First-principles data

EtI adsorbed on amorphous SiO2 with 4.1 F per nm², coverage 0.69 per nm², intact / HSE06-D3//r²SCAN+rVV10 (remark: not checked against measurements; one small patch, and a learned potential made the glass; the surface is metastable, as it has a lower form) / adsorption energy, defined as E(adsorbate/surface) − E(surface) − E(free adsorbate) -0.60 eV
Si(100)-(2×1) surface bearing one OH and one H per Si–Si dimer (all OH on the same side of the row) plus adsorbed atomic fluorine, coverage 0.85 per nm² / RPBE-D3//r²SCAN+rVV10 (remark: not checked against measurements; a bond of the surface opens) / adsorption energy, defined as E(adsorbate/surface) − E(surface) − E(free adsorbate) -3.78 eV / ΔE_ads relative to ½ F2(g) -2.80 eV